DFT results

Q: What does HSE06 on r2SCAN geometries give for an O atom (neighbours Ga at 1.88 Å (which has 3 O), Ga at 1.88 Å (4 O), Zn at 2.08 Å (4 O), Zn at 2.34 Å (4 O); 2.84 Å from the defect) at an O vacancy holding one H (charge +1; as H on metal; the missing O was bonded to 1 In, 1 Ga and 1 Zn; nearest metals Ga at 1.5 Å, Zn at 2.4 Å, In at 3.3 Å, Zn at 3.4 Å and Zn at 3.4 Å) in low-density non-crystalline InGaZnO4 (mass density 5.24 g/cm³) (remark: such values missed their lab check; a learned potential made the glass)?
A: The ¹⁷O QCC (C_Q) is 4.13 MHz and the quadrupole asymmetry parameter η is 0.59.